{"formula": "clean NiAl(110)", "case": "C atom (bonded to 3 H and S) of intact adsorbed MeSH, 1.08 nm⁻² coverage", "xc": "PBEsol ΔSCF on r2SCAN+rVV10 geometries", "remark": "its lab check passed, but had no case like this", "C 1s XPS peak position on a Fermi-referenced binding-energy scale calibrated with one measured line [eV]": 285.22}
{"formula": "bare TiN(100)", "case": "C atom (bonded to 3 H and Si; one of 3 alike) of intact adsorbed trimethyl(pyrrolidino)silane, coverage 0.86 per nm²", "xc": "r2SCAN ΔSCF on r2SCAN+rVV10 geometries", "remark": "its lab check passed, but had no case like this; the hole is probably overscreened in this small cell", "C 1s XPS peak position on a Fermi-referenced binding-energy scale calibrated with one measured line [eV]": 285.68}
{"formula": "NH₂/NH₃-terminated AlN(0001) (3:1, one adsorbate on each top Al atom)", "case": "C atom (in CHF2; bonded to H and 2 F, and to N of the surface) of reacted CF2 (turned into CHF2 (with H from the slab, on N)), 1.00 nm⁻² coverage", "xc": "HSE06 ΔSCF on r2SCAN+rVV10 geometries", "remark": "its lab check passed, but had no case like this; the slab has an unscreened polarization field; the slab's own field lowers the top's lines by roughly 0.55 eV against the substrate's; other products may be lower", "C 1s XPS binding energy referred to the vacuum level of the surface before adsorption and calibrated to a single measured peak [eV]": 293.98}
{"formula": "pristine molybdenum (110) substrate", "case": "C atom (bonded to 2 F and C, and to 2 Mo of the surface) of intact adsorbed hexafluorobutadiene, 0.89 nm⁻² coverage", "xc": "PBEsol ΔSCF on r2SCAN+rVV10 geometries", "remark": "its lab check passed, but had no case like this; at best metastable, as a reacted form is lower", "C 1s XPS peak position on a Fermi-referenced binding-energy scale calibrated with one measured line [eV]": 287.86}
{"formula": "dehydrated a-SiO₂ surface carrying free OH groups (1.4 per nm²) alongside strained, exposed Si atoms", "case": "C atom (bonded to 3 H, and to Si of the surface) of intact adsorbed AlMe3, 0.69 nm⁻² coverage", "xc": "HSE06 ΔSCF on r2SCAN+rVV10 geometries", "remark": "its lab check passed, but had no case like this; one small patch, and a learned potential made the glass; the surface is metastable, as it has a lower form; partly dissociated, with a bond stretched by over 18%; at best metastable, as a reacted form is lower", "C 1s XPS binding energy referred to the vacuum level of the surface before adsorption and calibrated to a single measured peak [eV]": 290.55}
{"formula": "bare C54-TiSi2(001)", "case": "C atom (bonded to 2 O and C, and to Si of the surface) of intact adsorbed EtCOOH, coverage 0.64 per nm²", "xc": "PBEsol ΔSCF on r2SCAN+rVV10 geometries", "remark": "its lab check passed, but had no case like this; the thin slab distorts; the surface is metastable, as it has a lower form; a bond of the surface opens", "C 1s XPS peak position on a Fermi-referenced binding-energy scale calibrated with one measured line [eV]": 287.27}
{"formula": "pristine copper (111) substrate", "case": "C atom (bonded to 3 H and C; one of 3 alike) of intact adsorbed tBuCOOH, 1.14 nm⁻² coverage", "xc": "r2SCAN ΔSCF on r2SCAN+rVV10 geometries", "remark": "its lab check passed, but had no case like this; the hole is probably overscreened in this small cell", "C 1s XPS peak position on a Fermi-referenced binding-energy scale calibrated with one measured line [eV]": 285.09}
{"formula": "β-Si3N4(0001) with 6.0 NH2 and 6.0 NH per nm²", "case": "C atom (in C5H5Mg; bonded to H, 2 C and Mg; one of 2 alike) of the adsorbed product of the step N-H* + MgCp2 → N-Mg(C5H5)* + CpH, coverage 0.67 per nm²", "xc": "PBEsol ΔSCF on r2SCAN+rVV10 geometries", "remark": "its lab check passed, but had no case like this; the product may have lower forms", "C 1s XPS binding energy referred to the vacuum level of the surface before adsorption and calibrated to a single measured peak [eV]": 287.84}
{"formula": "pristine ruthenium (0001) substrate", "case": "C atom (in C10H9Ru; bonded to 2 C and Ru, and to Ru of the surface) of reacted RuCp2 (split into C10H9Ru (on Ru) and H (on Ru)), 0.99 nm⁻² coverage", "xc": "RPBE ΔSCF on r2SCAN+rVV10 geometries", "remark": "its lab check passed, but had no case like this; other products may be lower", "C 1s XPS peak position on a Fermi-referenced binding-energy scale calibrated with one measured line [eV]": 284.25}
{"formula": "gaseous isopropoxodimethylaluminium dimer ([AlMe2(OiPr)]2)", "case": "C atom (bonded to 3 H and C; one of 4 alike), one molecule in free space", "xc": "HSE06 ΔSCF on r2SCAN+rVV10 geometries", "remark": "its lab check passed, but lacked some of these elements", "carbon 1s ionisation energy referred to the vacuum level and calibrated against one measured line [eV]": 290.69, "C 1s binding energy shift relative to C bonded to 4 H in gas-phase CH₄ [eV]": -0.15}
{"formula": "pristine tungsten (110) substrate", "case": "C atom (in C5H5; bonded to H and 2 C, and to 2 W of the surface) of the adsorbed product of the step RuCp2 → Ru(C5H5)* + C5H5*, 0.88 nm⁻² coverage", "xc": "RPBE ΔSCF on r2SCAN+rVV10 geometries", "remark": "its lab check passed, but had no case like this; the product may have lower forms", "C 1s XPS peak position on a Fermi-referenced binding-energy scale calibrated with one measured line [eV]": 284.30}
{"formula": "gaseous isopropoxodimethylindium (InMe2(OiPr))", "case": "C atom (bonded to 3 H and C; one of 2 alike), one molecule in free space", "xc": "PBEsol ΔSCF on r2SCAN+rVV10 geometries", "remark": "its lab check passed, but lacked some of these elements", "carbon 1s ionisation energy referred to the vacuum level and calibrated against one measured line [eV]": 289.93, "C 1s binding energy shift relative to C bonded to 4 H in gas-phase CH₄ [eV]": -0.91}
{"formula": "a-HfO₂ with OH coverage of 6.7 nm⁻²", "case": "C atom (in C5HF6O2; bonded to 3 F and C; one of 2 alike) of reacted hexafluoroacetylacetone (enol) (split into C5HF6O2 (on Hf) and H (on O)), 0.84 nm⁻² coverage", "xc": "HSE06 ΔSCF on r2SCAN+rVV10 geometries", "remark": "its lab check passed, but had no case like this; one small patch, and a learned potential made the glass; other products may be lower", "C 1s XPS binding energy referred to the vacuum level of the surface before adsorption and calibrated to a single measured peak [eV]": 297.20}
{"formula": "hydroxylated wz-ZnO(0001) (5.6 μ-OH nm⁻²)", "case": "C atom (in C6H6N; bonded to H and 2 C; one of 5 alike) of the adsorbed product of the step OH* + aniline → NHPh* + H2O, 0.92 nm⁻² coverage", "xc": "PBEsol ΔSCF on r2SCAN+rVV10 geometries", "remark": "the slab has an unscreened polarization field; the slab's own field lowers the top's lines by roughly 0.2 eV against the substrate's; the product may have lower forms", "C 1s XPS binding energy referred to the vacuum level of the surface before adsorption and calibrated to a single measured peak [eV]": 287.52}
{"formula": "clean RuAl(110)", "case": "C atom (in C2H5O; bonded to 2 H, O and C) of reacted Si(OEt)4 (split into C6H15O3Si (on Al and Ru) and C2H5O (on Al and Ru)), 1.00 nm⁻² coverage", "xc": "PBEsol ΔSCF on r2SCAN+rVV10 geometries", "remark": "its lab check passed, but had no case like this; other products may be lower", "C 1s XPS peak position on a Fermi-referenced binding-energy scale calibrated with one measured line [eV]": 285.92}
{"formula": "bare (0001) surface of α-Al₂O₃", "case": "C atom (bonded to 3 H and N; one of 8 alike) of intact adsorbed Zr(NMe2)4, 0.73 nm⁻² coverage", "xc": "r2SCAN ΔSCF on r2SCAN+rVV10 geometries", "remark": "its lab check passed, but had no case like this", "C 1s XPS binding energy referred to the vacuum level of the surface before adsorption and calibrated to a single measured peak [eV]": 290.63}
{"formula": "hydroxylated monoclinic ZrO2(-111), with 4.5 bridging OH per nm²", "case": "C atom (in C4H10O3P; bonded to 3 H and C) of reacted BuPO3H2 (split into C4H10O3P (on Zr) and H (on O)), coverage 0.75 per nm²", "xc": "r2SCAN ΔSCF on r2SCAN+rVV10 geometries", "remark": "its lab check passed, but had no case like this; other products may be lower", "C 1s XPS binding energy referred to the vacuum level of the surface before adsorption and calibrated to a single measured peak [eV]": 289.70}
{"formula": "gaseous triethylaluminium (AlEt3)", "case": "C atom (bonded to 2 H, C and Al; one of 3 alike), one molecule in free space", "xc": "HSE06 ΔSCF on r2SCAN+rVV10 geometries", "remark": "its lab check passed, but lacked some of these elements", "carbon 1s ionisation energy referred to the vacuum level and calibrated against one measured line [eV]": 289.39, "C 1s binding energy shift relative to C bonded to 4 H in gas-phase CH₄ [eV]": -1.45}
{"formula": "(2×2) phase of fcc-site O on Ir(111) at 1/4 ML coverage", "case": "C atom (bonded to 3 H and N; one of 8 alike) of intact adsorbed Hf(NMe2)4, 0.98 nm⁻² coverage", "xc": "r2SCAN ΔSCF on r2SCAN+rVV10 geometries", "remark": "its lab check passed, but had no case like this", "C 1s XPS peak position on a Fermi-referenced binding-energy scale calibrated with one measured line [eV]": 284.37}
{"formula": "bare Rh(111)", "case": "C atom (bonded to H and 2 C, and to Rh of the surface; C-C 1.47 to 1.50 Å, C-surface Rh 2.09 Å) of intact adsorbed Ru(EtCp)2, coverage 1.01 per nm²", "xc": "PBEsol ΔSCF on r2SCAN+rVV10 geometries", "remark": "its lab check passed, but had no case like this; partly dissociated, with a bond stretched by over 18%", "C 1s XPS peak position on a Fermi-referenced binding-energy scale calibrated with one measured line [eV]": 283.76}
{"formula": "gaseous trimethyl(pyrrolidino)silane (SiMe3(NC4H8))", "case": "C atom (bonded to 2 H and 2 C; one of 2 alike), one molecule in free space", "xc": "PBEsol ΔSCF on r2SCAN+rVV10 geometries", "carbon 1s ionisation energy referred to the vacuum level and calibrated against one measured line [eV]": 290.46, "C 1s binding energy shift relative to C bonded to 4 H in gas-phase CH₄ [eV]": -0.38}
{"formula": "uncovered, distorted (100) face of TaN in its cubic phase", "case": "C atom (bonded to H and 2 O, and to N of the surface) of intact adsorbed HCOOH, 0.65 nm⁻² coverage", "xc": "RPBE ΔSCF on r2SCAN+rVV10 geometries", "remark": "its lab check passed, but had no case like this; the thin slab distorts; the surface is metastable, as it has a lower form; the slab is probably too thin, so it may be 0.4 eV off; at best metastable, as a reacted form is lower", "C 1s XPS peak position on a Fermi-referenced binding-energy scale calibrated with one measured line [eV]": 288.57}
{"formula": "gaseous tert-butanethiol (tBuSH)", "case": "C atom (bonded to 3 C and S), isolated molecule", "xc": "HSE06 ΔSCF on r2SCAN+rVV10 geometries", "carbon 1s ionisation energy referred to the vacuum level and calibrated against one measured line [eV]": 291.58, "C 1s binding energy shift relative to C bonded to 4 H in gas-phase CH₄ [eV]": 0.74}
{"formula": "bare CoSi2(111), ending in a Si-Co-Si trilayer", "case": "C atom (bonded to H, 2 C and Pt, and to Si of the surface) of intact adsorbed Pt(MeCp)Me3, coverage 0.91 per nm²", "xc": "PBEsol ΔSCF on r2SCAN+rVV10 geometries", "remark": "its lab check passed, but had no case like this", "C 1s XPS peak position on a Fermi-referenced binding-energy scale calibrated with one measured line [eV]": 284.90}